DFT results

| crystal | space group | theory | high-frequency dielectric constant ε$_∞$ | lowest zone-center optical phonon frequency [cm^-1] | highest phonon frequency at Γ with the non-analytical term correction [cm^-1] | mean wavenumber of the polar vibrational modes [cm^-1] |
|---|---|---|---|---|---|---|
| Na$_2$N$_2$O$_5$ | No. 1 | r2SCAN meta-GGA | 2.10 | 51 | 1469 | 74 |